A Ta atom occupying an Al lattice site in 2H-AlN (charge 0, spin 1, about C3v symmetry, nucleus: N with 4 Al at 1.92 to 1.97 Å and 1 Ta at 2.65 Å, 2.65 Å from the atom with the most spin) was studied in PBEsol on HSE06 geometries, where its ¹⁴N Fermi contact hyperfine constant equals -0.54 MHz, its dipolar hyperfine coupling T of ¹⁴N (A∥ = A_iso + 2T) equals -0.39 MHz, its e²Qq/h (¹⁴N) equals 1.01 MHz and its spin density integrated over the atom's Voronoi cell equals 0.045 electrons.

Ir on In's site in bixbyite In2O3 in Ia-3 (charge +1, spin 1/2, on the In site with 6 O at a mean 2.18 Å, about Ci symmetry, nucleus: O with 1 Ir at 2.01 Å and 3 In at 2.21 to 2.29 Å, 2.01 Å from the atom with the most spin, mean of 2 alike) was studied in HSE06, where its ¹⁷O principal hyperfine coupling constant (smallest in magnitude) equals 3.70 MHz, its oxygen-17 hyperfine interaction tensor eigenvalue with the middle absolute value equals 6.34 MHz, its largest-magnitude principal value of the ¹⁷O hyperfine tensor equals -16.9 MHz and its A_iso^core(¹⁷O) equals 4.24 MHz.